| crystal | space group | method | remark | BaCaAg₂As₂–BaCaAg₂P₂ mixing energy (P-3m1 endmembers as reference) [meV atom⁻¹] |
|---|---|---|---|---|
| Ba₂Ca₂Ag₄AsP₃ | Cm, #8 | optB88-vdW | doubtful: it includes the strain energy of another functional's geometry | 2.310 |
| BaCaAg2AsP | C2/m | HSE | doubtful: it includes the strain energy of another functional's geometry | 1.894 |